Computed values

[r2SCAN] demicheleite-(Br) (BiSBr) (Pnma): hole mass in the heaviest direction = 2.37 mₑ, holes' distance to the next band at their edge = 0.33 eV, electrons' least distance to the next band, among the states near their edge = 0.00 eV, holes' least distance to the next band, among the states near their edge = 0.00 eV
[DD-r2SCANH with spin-orbit coupling] Ba2BiSbO6 (R-3): excess of the least direct gap over the band gap by DD-r2SCANH = 1.12 eV
[HSE06+D3] InCl (Cmcm): formation energy = -0.89 eV/atom; vs measured: InCl (P213): formation enthalpy = -186.2 kJ/mol (298.15 K)
[PBE] CaCuBi (P6_3mc): volume = 24.4 Å³/atom
[r2SCAN+rVV10] RbB2F7 (C2): density = 2.65 g/cm³, cohesive energy = 5.12 eV/atom
[PBEsol] Ac2MgZrO6 (P2_1/c): volume = 13.6 Å³/atom
[r2SCAN+rVV10] PtTe (R-3m): exfoliation energy = 41.0 meV/Å²
[r2SCAN+rVV10] AlPS4 (P-42c): highest vibration at Γ, without the longitudinal shift = 597 cm⁻¹, strongest Raman line between 120 and 400 cm⁻¹ = 145 cm⁻¹, scattering efficiency of the strongest Raman line between 120 and 400 cm⁻¹ = 502.6 10⁻⁹ per cm and steradian, scattering efficiency of all the Raman lines between 120 and 400 cm⁻¹, longitudinal ones aside = 1226.7 10⁻⁹ per cm and steradian, share of the strongest Raman line between 120 and 400 cm⁻¹ in the spectrum's area = 21 %